DFT results

Within DFT (r2SCAN), strontium palladium phosphide (Sr₂PdP₃) in P2₁/c, no. 14 is found to have a plasma frequency of 1.72 eV, a rms Fermi velocity of 2.38 ×10⁵ m/s, a resistivity times mean free path of 44.3 ×10⁻¹⁶ Ω m², a lowest plasma frequency of 1.09 eV, a highest plasma frequency of 2.33 eV and a resistivity times mean free path along best axis of 27.3 ×10⁻¹⁶ Ω m². Within DFT (r2SCAN), vanadium iron phosphide (VFeP) in P2₁/m, no. 11 is found to have a plasma frequency of 1.19 eV, a rms Fermi velocity of 1.47 ×10⁵ m/s, a resistivity times mean free path of 54.7 ×10⁻¹⁶ Ω m², a lowest plasma frequency of 0.69 eV, a highest plasma frequency of 1.51 eV and a resistivity times mean free path along best axis of 37.1 ×10⁻¹⁶ Ω m². Within DFT (r2SCAN), intermetallic TaNbMoCr in F4̄3m, no. 216 is found to have a plasma frequency of 6.12 eV, a rms Fermi velocity of 5.52 ×10⁵ m/s and a resistivity times mean free path of 7.68 ×10⁻¹⁶ Ω m². Within DFT (r2SCAN), η-CCo₂W₄ is found to have a plasma frequency of 2.82 eV, a rms Fermi velocity of 3.03 ×10⁵ m/s, a resistivity times mean free path of 20.6 ×10⁻¹⁶ Ω m² and a spin polarisation of current of 59 %. barium nickel copper phosphide (BaNiCuP₂) in I4̄m2, no. 119 was studied in DFT (r2SCAN), where its plasma frequency equals 4.43 eV, its rms Fermi velocity equals 4.92 ×10⁵ m/s, its resistivity times mean free path equals 13.0 ×10⁻¹⁶ Ω m², its lowest plasma frequency equals 2.95 eV, its highest plasma frequency equals 5.01 eV and its resistivity times mean free path along best axis equals 10.2 ×10⁻¹⁶ Ω m². Within DFT (r2SCAN), Cr2FeCo9 in P4/mmm is found to have a plasma frequency of 3.70 eV, a rms Fermi velocity of 2.67 ×10⁵ m/s, a resistivity times mean free path of 11.5 ×10⁻¹⁶ Ω m², a lowest plasma frequency of 3.43 eV, a highest plasma frequency of 3.83 eV and a resistivity times mean free path along best axis of 10.5 ×10⁻¹⁶ Ω m². Within DFT (r2SCAN), yttrium nickel iridium phosphide (Y₂Ni₃IrP₄) in P4̄m2, no. 115 is found to have a plasma frequency of 3.51 eV, a rms Fermi velocity of 4.29 ×10⁵ m/s, a resistivity times mean free path of 20.1 ×10⁻¹⁶ Ω m², a lowest plasma frequency of 2.99 eV, a highest plasma frequency of 3.73 eV and a resistivity times mean free path along best axis of 17.0 ×10⁻¹⁶ Ω m². intermetallic MoRu₅Ga₄ in P4/mmm, no. 123 was studied in DFT (r2SCAN), where its plasma frequency equals 5.55 eV, its rms Fermi velocity equals 4.43 ×10⁵ m/s, its resistivity times mean free path equals 8.82 ×10⁻¹⁶ Ω m², its lowest plasma frequency equals 3.33 eV, its highest plasma frequency equals 6.37 eV and its resistivity times mean free path along best axis equals 6.71 ×10⁻¹⁶ Ω m². Within DFT (r2SCAN), Ni3Cu3Zn2B in P-62m is found to have a plasma frequency of 5.13 eV, a rms Fermi velocity of 5.25 ×10⁵ m/s, a resistivity times mean free path of 10.5 ×10⁻¹⁶ Ω m², a lowest plasma frequency of 4.77 eV, a highest plasma frequency of 5.79 eV and a resistivity times mean free path along best axis of 7.56 ×10⁻¹⁶ Ω m². Within DFT (r2SCAN), CaCuAu in C2/m is found to have a plasma frequency of 4.89 eV, a rms Fermi velocity of 7.58 ×10⁵ m/s, a resistivity times mean free path of 16.2 ×10⁻¹⁶ Ω m², a lowest plasma frequency of 4.38 eV, a highest plasma frequency of 5.38 eV and a resistivity times mean free path along best axis of 13.4 ×10⁻¹⁶ Ω m². Within DFT (r2SCAN), Ba3Mg in Cmcm is found to have a plasma frequency of 1.81 eV, a rms Fermi velocity of 2.78 ×10⁵ m/s, a resistivity times mean free path of 44.7 ×10⁻¹⁶ Ω m², a lowest plasma frequency of 1.54 eV, a highest plasma frequency of 2.23 eV and a resistivity times mean free path along best axis of 31.0 ×10⁻¹⁶ Ω m². molybdenum nickel phosphide (MoNiP₂) in Pnma, no. 62 was studied in DFT (r2SCAN), where its plasma frequency equals 2.93 eV, its rms Fermi velocity equals 3.43 ×10⁵ m/s, its resistivity times mean free path equals 20.9 ×10⁻¹⁶ Ω m², its lowest plasma frequency equals 2.09 eV, its highest plasma frequency equals 3.51 eV and its resistivity times mean free path along best axis equals 14.4 ×10⁻¹⁶ Ω m². zirconium manganese silicide (ZrMn₁₀Si₂) in P2₁, no. 4 was studied in DFT (r2SCAN), where its plasma frequency equals 1.10 eV, its rms Fermi velocity equals 1.01 ×10⁵ m/s, its resistivity times mean free path equals 44.2 ×10⁻¹⁶ Ω m², its lowest plasma frequency equals 0.97 eV, its highest plasma frequency equals 1.21 eV and its resistivity times mean free path along best axis equals 36.7 ×10⁻¹⁶ Ω m². intermetallic Sr₃Mg₂Al₉ in Immm, no. 71 was studied in DFT (r2SCAN), where its plasma frequency equals 3.71 eV, its rms Fermi velocity equals 5.77 ×10⁵ m/s, its resistivity times mean free path equals 22.6 ×10⁻¹⁶ Ω m², its lowest plasma frequency equals 3.09 eV, its highest plasma frequency equals 4.33 eV and its resistivity times mean free path along best axis equals 19.0 ×10⁻¹⁶ Ω m². Within DFT (r2SCAN), intermetallic RhPd₅Sn₂ in Pbam, no. 55 is found to have a plasma frequency of 2.77 eV, a rms Fermi velocity of 2.50 ×10⁵ m/s, a resistivity times mean free path of 17.6 ×10⁻¹⁶ Ω m², a lowest plasma frequency of 2.74 eV, a highest plasma frequency of 2.79 eV and a resistivity times mean free path along best axis of 16.8 ×10⁻¹⁶ Ω m². Within DFT (r2SCAN), intermetallic Pd₂AgAl in P4/mmm, no. 123 is found to have a plasma frequency of 6.94 eV, a rms Fermi velocity of 9.92 ×10⁵ m/s, a resistivity times mean free path of 10.9 ×10⁻¹⁶ Ω m², a lowest plasma frequency of 6.37 eV, a highest plasma frequency of 7.95 eV and a resistivity times mean free path along best axis of 9.03 ×10⁻¹⁶ Ω m².